Computed values

HLE16 run on (110) beta-Co2As2O7 surface (C2/m), 5.0 Å thin film finished: magnetic moment = 0.5 μ_B/atom